Computed values

KLa2VS5 in I4/mcm, tetragonal / DFT (PBE) / energy of formation: -1.66 eV/atom